First-principles data

PBE gives rhombohedral ordered PbSe0.5Te0.5 in R-3m, rhombohedral (remark: doubtful: it includes the strain energy of another functional's geometry) a formation energy from the elements of -0.5 eV/atom.

LAK predicts that tetragonal BaH2GeO4 in I-42d, tetragonal (remark: doubtful: it includes the strain energy of another functional's geometry) has a formation energy from the elements of -2.0 eV/atom.

PBE+D3(BJ) gives a 2D sheet of orthorhombic ordered WS1.5Te0.5 in Pmn21, orthorhombic (1 monolayer) a formation energy from the elements of -0.6 eV/atom.

MACE-MPA-0+D3(BJ) (machine-learned potential) gives MgIn6HfO12 in C2 a formation energy from the elements of -2.0 eV/atom.